formula & symmetry & system & theory & remark & binding energy to the dislocation (positive if they attract, Fermi level 0.16 eV above the valence band) [eV] & binding energy to the dislocation (positive if they attract, Fermi level 1.11 eV above the valence band) [eV] \\
\hline
silicon & Fd$\bar{3}$m, no. 227 & substitutional C on the Si site at the 30° Shockley partial dislocation, Burgers vector 1/6⟨112⟩, line along ⟨110⟩, glide plane (111), core structure: glide set, with its core atoms paired along the line, one defect per 15.4 Å of line & HSE06 on r2SCAN geometries & the same calculation in r2SCAN missed its lab check & 0.66 & 0.66 \\